DFT (PBEsol) predicts that Bi substituting for Se (site 1 of 2) in WSeS in P-1 (1 in 8) (remark: doubtful: it includes the strain energy of another functional's geometry) has an energy of substitution of 2.45 eV. DFT (PBE) predicts that Al4P2AsSb in Cm has a theoretical minimum vertical band gap of 0.912 eV.